DFT results

1. O5Sc2Sr2 (P4/mmm, #123): DFT-HSE06 formation energy -3.25 eV/atom